| Crystal | Case | Method | Remark | ¹⁷O NMR quadrupolar coupling parameter C_Q [MHz] |
|---|---|---|---|---|
| InGaZnO4 (amorphous, low density, 4.75 g/cm³) | O atom (bonded to 2 Ga and 1 Zn at 1.83 to 2.04 Å), defect-free quenched configuration #4 | HSE06 on r²SCAN geometries | such values missed their lab check; a learned potential made the glass | -4.82 |